DFT results

Calculations on adsorbed MoO$_{2}$Cl$_{2}$ on fluorinated bixbyite-phase In$_{2}$O$_{3}$(111) with an F density of 10.1 nm⁻² (intact molecule, surface coverage 0.56 nm^-2) with ωB97M-V//r2SCAN+rVV10 (remark: not checked against measurements; one of several forms of this termination; at best metastable, as a reacted form is lower in r2SCAN+rVV10) yield an adsorption energy (negative if bound) of -1.68 eV.